Q: What does r2SCAN on r2SCAN+rVV10 geometries give for a surface Si atom (bonded to Si and 2 Ge, and to Cl of the adsorbate; 0.6 Å below the adsorbate-free surface's top heavy atom) beside intact adsorbed Si2Cl6 on clean Si$_{0.5}$Ge$_{0.5}$(100)-p(2×2) with buckled dimers (surface coverage 0.82 nm⁻²) (remark: one random arrangement of the alloy; at best metastable, as a reacted form is lower)?
A: The initial-state Bader charge of Si (no core hole) is 0.41 e and the Bader charge on core-ionised Si, counting the hole's positive charge is -0.32 e.